Formula	Space group	Functional	Result
Ni3Pt4Ga2	C2/m	DFT (r2SCAN)	DOS at E_F with SOC 0.76 per eV per atom
YThPd2	Amm2	DFT (r2SCAN)	DOS at E_F with SOC 0.86 per eV per atom
TaNb6Ir	Pm-3	DFT (r2SCAN)	DOS at E_F with SOC 1.01 per eV per atom; cohesive energy per atom with spin-orbit coupling (SOC) 6.74 eV atom⁻¹
Zr4RhBi2	I4/mcm	DFT (r2SCAN)	DOS at E_F with SOC 0.46 per eV per atom
ZnSb	Imm2	r²SCAN+rVV10	DOS at E_F with SOC 0.24 per eV per atom
Ca2AgAu3Ga4	P-4m2	DFT (r2SCAN)	DOS at E_F with SOC 0.40 per eV per atom
KTl3Np2Te6	C2/m	r²SCAN+rVV10	DOS at E_F with SOC 0.41 per eV per atom
Nb2PtZn	Pmmm	DFT (r2SCAN)	DOS at E_F with SOC 0.62 per eV per atom; cohesive energy per atom with spin-orbit coupling (SOC) 5.24 eV atom⁻¹
Sc5Au2Si2	Cmce	DFT (r2SCAN)	DOS at E_F with SOC 0.69 per eV per atom
Ca2AuAs	Amm2	r²SCAN+rVV10	DOS at E_F with SOC 0.18 per eV per atom
Hf2TiNi3PdAs4	Pm	DFT (r2SCAN)	DOS at E_F with SOC 0.16 per eV per atom
Sr3Ir4In4	I-43m	DFT (r2SCAN)	DOS at E_F with SOC 0.67 per eV per atom
Hf4Bi3S	Pmmn	r²SCAN+rVV10	DOS at E_F with SOC 0.33 per eV per atom
cubic Laves phase UIr2	-	DFT (r2SCAN)	DOS at E_F with SOC 1.33 per eV per atom
HfAl2Ge	I4/mmm	DFT (r2SCAN)	DOS at E_F with SOC 0.35 per eV per atom
half-Heusler MgCuBi	F-43m	DFT (r2SCAN)	DOS at E_F with SOC 0.14 per eV per atom
Er2Os3Ga10	P4/mbm	DFT (r2SCAN)	DOS at E_F with SOC 0.19 per eV per atom
TiNb2Ir	Ama2	DFT (r2SCAN)	DOS at E_F with SOC 0.71 per eV per atom; cohesive energy per atom with spin-orbit coupling (SOC) 6.50 eV atom⁻¹
Au7Zn2Ga2	Imm2	DFT (r2SCAN)	DOS at E_F with SOC 0.28 per eV per atom
Nb2PdTe6	C2/m	r²SCAN+rVV10	DOS at E_F with SOC 0.26 per eV per atom
Sn2TeSe2	R-3m	r²SCAN+rVV10	DOS at E_F with SOC 0.44 per eV per atom
Sr2Pt4SnSi3	P-4m2	DFT (r2SCAN)	DOS at E_F with SOC 0.40 per eV per atom
IrCu4Zn3	Immm	DFT (r2SCAN)	DOS at E_F with SOC 0.27 per eV per atom; cohesive energy per atom with spin-orbit coupling (SOC) 3.43 eV atom⁻¹
Sr2PtGaN	P2_1/m	DFT (r2SCAN)	DOS at E_F with SOC 0.31 per eV per atom
LaAu4In5	C2/m	DFT (r2SCAN)	DOS at E_F with SOC 0.45 per eV per atom
MgWIr2	P4/mmm	DFT (r2SCAN)	DOS at E_F with SOC 0.48 per eV per atom; cohesive energy per atom with spin-orbit coupling (SOC) 5.88 eV atom⁻¹
Y2Au4AlSi3	P-4m2	DFT (r2SCAN)	DOS at E_F with SOC 0.24 per eV per atom
La2CoPtC	P4/mmm	DFT (r2SCAN)	DOS at E_F with SOC 0.45 per eV per atom; cohesive energy per atom with spin-orbit coupling (SOC) 5.57 eV atom⁻¹
Ba6Bi2IBr3	C2/m	r²SCAN+rVV10	DOS at E_F with SOC 0.40 per eV per atom
CaNi2Sb	R-3m	DFT (r2SCAN)	DOS at E_F with SOC 0.57 per eV per atom
NiRh2Pt	I4/mmm	DFT (r2SCAN)	DOS at E_F with SOC 1.21 per eV per atom; cohesive energy per atom with spin-orbit coupling (SOC) 5.08 eV atom⁻¹
Sc6Rh2Sn	Immm	DFT (r2SCAN)	DOS at E_F with SOC 0.74 per eV per atom